Calculated properties

r2SCAN meta-GGA run on YbPd₂Si₂ (ytterbium palladium silicide) (No. 139), neutral hydrogen interstitial (Hᵢ), 25-atom supercell, elemental reference states finished: ΔE_f = 0.39 eV
MS1 run on Sc₅AlN₆ (scandium aluminum nitride) (No. 65), neutral hydrogen interstitial (Hᵢ), 24-atom supercell, elemental reference states (remark: doubtful: it includes the strain energy of another functional's geometry) finished: ΔE_f = 1.29 eV
DFT (PBEsol) run on Ta-V-Fe compound Ta₂VFe₃ (No. 194), neutral iron vacancy defect (Va_Fe), 36-atom supercell, elemental reference states (remark: doubtful) finished: ΔE_f = 2.42 eV
MACE-MPA-0 (machine-learned potential) run on Ir7Pt (Fm-3m), neutral Pt-on-Ir antisite (next to 10 Ir and 2 Pt), 32-atom cell, Pt-rich finished: ΔE_f = 0.15 eV
r2SCAN meta-GGA run on CePdSb₂ (cerium palladium antimonide) (No. 129), neutral antimony vacancy defect (Vac_Sb) (4-fold site), 32-atom supercell, elemental reference states finished: ΔE_f = 2.22 eV
HSE06 hybrid DFT run on V3Pd4 (P6/mmm), neutral V vacancy, 28-atom cell, Pd-rich (remark: doubtful: it includes the strain energy of another functional's geometry) finished: ΔE_f = 1.12 eV
r2SCAN+D3(BJ)-ATM run on GaSb (gallium antimonide) (No. 166), neutral antimony vacancy defect (Vac_Sb), supercell size: 28 atoms, chemical potential limit: Ga-rich finished: ΔE_f = 2.40 eV
mBEEF run on LiMnPO₅ (No. 2), neutral manganese vacancy defect (Vac_Mn) (site 2 of 2), 32-atom supercell, elemental reference states (remark: doubtful: it includes the strain energy of another functional's geometry) finished: ΔE_f = 10.66 eV
r2SCAN+rVV10 run on Pb₆S₄SeTe (No. 8), neutral sulfur vacancy defect (Vac_S) (site 2 of 4), 36-atom supercell, elemental reference states finished: ΔE_f = 2.53 eV
optB88-vdW run on Pb₈S₅Se₃ (No. 2), neutral selenium antisite on the lead site (Se_Pb) (site 4 of 4), 32-atom supercell, elemental reference states (remark: doubtful: it includes the strain energy of another functional's geometry) finished: ΔE_f = 2.75 eV
SevenNet-0 (machine-learned potential) run on YB2C2 (P4/mbm), neutral B interstitial, 40-atom cell, from the pure elements finished: ΔE_f = 2.07 eV
HSE06 hybrid DFT run on La-Rh-In compound LaRh₆In₅ (No. 65), neutral rhodium vacancy defect (Vac_Rh) (13-fold site), 36-atom supercell, elemental reference states (remark: doubtful: it includes the strain energy of another functional's geometry) finished: ΔE_f = 1.07 eV
vdW-DF-C09 run on Au-Ag compound AuAg (No. 164), neutral silver vacancy defect (Vac_Ag), supercell size: 36 atoms, chemical potential limit: Au-rich (remark: doubtful: it includes the strain energy of another functional's geometry) finished: ΔE_f = 1.27 eV
r2SCAN meta-GGA run on TiSn₃S₄Te₄ (No. 8), neutral sulfur vacancy defect (Vac_S) (site 3 of 3), 24-atom supercell, elemental reference states (remark: doubtful: the cell, or its vacuum, may be too small for this result) finished: ΔE_f = 0.60 eV
DFT (PBEsol) run on Ir-Cu compound Ir₃Cu (No. 12), neutral iridium vacancy defect (Vac_Ir) (next to 3 Cu and 9 Ir), supercell size: 36 atoms, chemical potential limit: Ir-rich finished: ΔE_f = 2.23 eV
PBEsol+D3(BJ) run on Al3B3P4As2 (P3m1), neutral As vacancy (4-fold site), 48-atom cell, from the pure elements (remark: doubtful: it includes the strain energy of another functional's geometry) finished: ΔE_f = 1.79 eV
SG4 run on LaRh₂B₂N (No. 139), neutral lanthanum vacancy defect (Vac_La), 30-atom supercell, elemental reference states (remark: doubtful: it includes the strain energy of another functional's geometry) finished: ΔE_f = 5.19 eV
WC run on Nb-Ga-Al compound Nb₂Ga₃Al₃ (No. 115), neutral gallium vacancy defect (Vac_Ga) (site 3 of 3), 32-atom supercell, elemental reference states (remark: doubtful: it includes the strain energy of another functional's geometry) finished: ΔE_f = 2.27 eV
HSE06 hybrid DFT run on La₃CuAl₃Si₂ (lanthanum copper aluminum silicide) (No. 157), neutral interstitial copper (Cuᵢ), 27-atom supercell, elemental reference states (remark: doubtful: it includes the strain energy of another functional's geometry) finished: ΔE_f = 1.59 eV
r2SCAN+SOC run on Hf₄ZrS₈Te₂, neutral sulfur vacancy defect (Vac_S) (site 2 of 4) in a sheet, 30-atom supercell, elemental reference states (remark: doubtful: it includes the strain energy of another functional's geometry) finished: ΔE_f = 3.99 eV
optB88-vdW run on Sr-Mg-In compound Sr₂Mg₅In₃ (No. 115), neutral interstitial strontium (Srᵢ), 30-atom supercell, elemental reference states (remark: doubtful: it includes the strain energy of another functional's geometry) finished: ΔE_f = 0.35 eV
r2SCAN+SOC run on Pt₄GeSi (No. 123), neutral platinum antisite on the germanium site (Pt_Ge), 24-atom supercell, elemental reference states finished: ΔE_f = 2.14 eV
DFT-LDA run on Ti₅NbCN₅ (No. 156), neutral carbon antisite on the nitrogen site (C_N) (site 1 of 5), 48-atom supercell, elemental reference states (remark: doubtful: it includes the strain energy of another functional's geometry) finished: ΔE_f = 2.37 eV
HSE06 hybrid DFT run on Ba2Ag4SnGe3 (P-4m2), neutral Ag vacancy (site 3 of 3), 40-atom cell, from the pure elements (remark: doubtful: it includes the strain energy of another functional's geometry) finished: ΔE_f = 0.56 eV